DFT results

single Na adatom on 4H-SiC(0001), with one H on each top Si atom by HSE06//r2SCAN+rVV10 (remark: the same calculation in r2SCAN+rVV10 missed its lab check on barriers; the program warned about an electronic state; may depend on the cell and k-mesh) -> hopping diffusion barrier in the easiest direction 0.016 eV
S adatom on Zn(0001) by r2SCAN+rVV10 (remark: this method missed its lab check on barriers) -> hopping diffusion barrier in the easiest direction 0.388 eV
lone boron adatom on otherwise adsorbate-free β-Mo$_{2}$N(001) by RPBE (remark: the same calculation in r2SCAN+rVV10 missed its lab check on barriers) -> hopping diffusion barrier in the easiest direction 2.477 eV
single Au adatom on bare CoSi2(111), ending in a Si-Co-Si trilayer by RPBE (remark: the same calculation in r2SCAN+rVV10 missed its lab check on barriers) -> hopping diffusion barrier in the easiest direction 0.386 eV
lone indium adatom on bare cubic-phase TaN(100) with a distorted structure by rev-vdW-DF2 (remark: the same calculation in r2SCAN+rVV10 missed its lab check on barriers; a soft, vacancy-free slab, unlike the real crystal) -> hopping diffusion barrier in the easiest direction 0.276 eV, hopping diffusion barrier in the second easiest direction 0.357 eV
single Ir adatom on Ag(111) with both in-plane lattice constants reduced by 1.5% by RPBE (remark: not checked against measurements; functionals disagree on its spin) -> hopping diffusion barrier in the easiest direction 0.068 eV
a single Ti adatom on Cu(110) under 1.5% of biaxial tension by r2SCAN+rVV10 (remark: not checked against measurements; the adatom is metastable, as it's lower once it enters or rearranges the surface) -> hopping diffusion barrier in the easiest direction 0.213 eV, hopping diffusion barrier in the second easiest direction 1.492 eV
a single H adatom on Pt(100) by PBEsol (remark: the same calculation in r2SCAN+rVV10 missed its lab check on barriers) -> hopping diffusion barrier in the easiest direction 0.230 eV
a single Ti adatom on bare NiSi(010), in the setting Pnma, whose b is the shortest axis by rev-vdW-DF2 (remark: the same calculation in r2SCAN+rVV10 missed its lab check on barriers; the adatom is metastable, as it's lower once it enters or rearranges the surface; it may sink or react before it hops; probably depends on the cell's size; the thin slab distorts; the surface is metastable, as it has a lower form) -> hopping diffusion barrier in the easiest direction 0.674 eV, hopping diffusion barrier in the second easiest direction 1.927 eV
single Ta adatom on monolayer h-BN under 1.5% of biaxial tension by r2SCAN+rVV10 (remark: this method missed its lab check on barriers; the search for paths was incomplete; a saddle lies slightly off the traced path; the program warned about an electronic state; assumes that the spin changes freely along the path; functionals disagree on its spin) -> hopping diffusion barrier in the easiest direction 0.180 eV
single Al adatom on Ir(111) with both in-plane lattice constants reduced by 3% by PBEsol (remark: not checked against measurements) -> hopping diffusion barrier in the easiest direction 0.170 eV
lone indium adatom on otherwise adsorbate-free β-Si$_{3}$N$_{4}$(0001) by rev-vdW-DF2 (remark: the same calculation in r2SCAN+rVV10 missed its lab check on barriers; the search for paths was incomplete; the adatom is metastable, as it's lower once it enters or rearranges the surface; the surface is metastable, as it has a lower form) -> hopping diffusion barrier in the easiest direction 0.431 eV
isolated Rh adatom on Cl-passivated Si(111) with one Cl per top-layer Si atom by HSE06//r2SCAN+rVV10 (remark: the same calculation in r2SCAN+rVV10 missed its lab check on barriers; the adatom is metastable, as it's lower once it enters or rearranges the surface; it may sink or react before it hops; it lies within the top layers, so is no ordinary adatom; the saddle lies beneath the surface; may depend on the cell and k-mesh) -> hopping diffusion barrier in the easiest direction 0.191 eV
Al monomer on monolayer MoTe$_{2}$ by rev-vdW-DF2 (remark: the same calculation in r2SCAN+rVV10 missed its lab check on barriers; the program warned about an electronic state) -> hopping diffusion barrier in the easiest direction 0.172 eV
a single O adatom on monolayer 1T-HfS2 by PBEsol (remark: the same calculation in r2SCAN+rVV10 missed its lab check on barriers; the adatom is metastable, as it's lower once it enters or rearranges the surface; it may sink or react before it hops) -> hopping diffusion barrier in the easiest direction 1.423 eV
a single Si adatom on monolayer WS2 by rev-vdW-DF2 (remark: the same calculation in r2SCAN+rVV10 missed its lab check on barriers; assumes that the spin changes freely along the path) -> hopping diffusion barrier in the easiest direction 0.292 eV